Computed values

When the hydrogen-zirconium pair (H_i–Zr_Al) in wurtzite AlN (charge +1, spin 1/2, about Cs symmetry) is calculated with r2SCAN on HSE06 geometries (remark: this charge is never the stable one), the net unpaired spin on all aluminum atoms combined is 0.06 electrons, the net unpaired spin on all hydrogen atoms combined is 0.48 electrons, the net unpaired spin on all nitrogen atoms combined is 0.44 electrons and the net unpaired spin on all zirconium atoms combined is 0.02 electrons.
When the silicon-hafnium pair (Si_Al–Hf_Al) in alpha-Al2O3 [R-3c, no. 167] (charge +1, spin 1/2, about C3 symmetry) is calculated with PBEsol on HSE06 geometries (remark: this charge is never the stable one), the net unpaired spin on all aluminum atoms combined is 0.03 electrons, the net unpaired spin on all hafnium atoms combined is 0.12 electrons, the net unpaired spin on all oxygen atoms combined is 0.47 electrons and the net unpaired spin on all silicon atoms combined is 0.39 electrons.
When the phosphorus-aluminum pair (P_Si–Al_Si) in zircon-type HfO4Si (charge +1, spin 1/2, about Cs symmetry) is calculated with PBEsol on HSE06 geometries, the net unpaired spin on all aluminum atoms combined is -0.01 electrons, the net unpaired spin on all hafnium atoms combined is -0.03 electrons, the net unpaired spin on all oxygen atoms combined is 1.04 electrons, the net unpaired spin on all phosphorus atoms combined is 0.00 electrons and the net unpaired spin on all silicon atoms combined is -0.01 electrons.
We ran DD-PBE0 on HSE06 geometries on the zirconium-aluminum pair (Zr_Si–Al_Si) in alpha-quartz O2Si [P3221, no. 154] (charge 0, spin 1/2, about C1 symmetry) (remark: HSE06, which gave the structure, may spread the hole too far) and found that its net unpaired spin on all aluminum atoms combined is -0.01 electrons, its net unpaired spin on all oxygen atoms combined is 1.02 electrons, its net unpaired spin on all silicon atoms combined is 0.00 electrons and its net unpaired spin on all zirconium atoms combined is 0.00 electrons.
When the fluorine-aluminum pair (F_O–Al_Si) in sinoite (N2OSi2) (charge -1, spin 1/2, about C1 symmetry) is calculated with DD-PBE0 on HSE06 geometries (remark: this charge is never the stable one), the net unpaired spin on all aluminum atoms combined is 0.12 electrons, the net unpaired spin on all fluorine atoms combined is 0.15 electrons, the net unpaired spin on all nitrogen atoms combined is 0.21 electrons, the net unpaired spin on all oxygen atoms combined is 0.03 electrons and the net unpaired spin on all silicon atoms combined is 0.48 electrons.
When Al on Hf's site next to Ta on Hf's site in monoclinic HfO2 [P21/c] (charge +1, spin 1/2, about C1 symmetry) is calculated with HSE06 (remark: a lower, rearranged state exists), the net unpaired spin on all aluminum atoms combined is -0.01 electrons, the net unpaired spin on all hafnium atoms combined is -0.02 electrons, the net unpaired spin on all oxygen atoms combined is 1.03 electrons and the net unpaired spin on all tantalum atoms combined is 0.00 electrons.